{"compound": "MnTi2S6", "space_group": "C2/m", "method": "Meep, on r²SCAN with the gap of HSE06", "wire-grid extinction ratio (ER) at λ = 365 nm [dB]": 16.9, "wire-grid transmittance T at λ = 365 nm [%]": 70}
{"compound": "Ba2Ir3O8", "space_group": "C2/m", "method": "Meep, on r²SCAN with the gap of HSE06", "wire-grid extinction ratio (ER) at λ = 365 nm [dB]": 1.2, "wire-grid transmittance T at λ = 365 nm [%]": 91}
{"compound": "SrLaIr", "space_group": "Pnma", "method": "Meep, on r²SCAN", "wire-grid extinction ratio (ER) at λ = 365 nm [dB]": 28.0, "wire-grid transmittance T at λ = 365 nm [%]": 65}
{"compound": "B", "space_group": "Pnnm", "method": "Meep, on r²SCAN with the gap of HSE06", "wire-grid extinction ratio (ER) at λ = 365 nm [dB]": 14.3, "wire-grid transmittance T at λ = 365 nm [%]": 76}